Computed values

formula & symmetry & case & method & remark & result \\
\hline
orthorhombic Cu₂HgGeS₂Te₂ & Fmm2 & - & PET-MAD-S 1.6 (machine-learned potential) & without LO-TO splitting & highest optical phonon frequency at Γ 302 cm⁻¹ \\
WH & P63/mmc & -4.5% biaxial strain in the (0001) plane, other dimensions held & PBEsol & - & lowest zone-center optical phonon frequency (negative if imaginary) 161.3 cm⁻¹ \\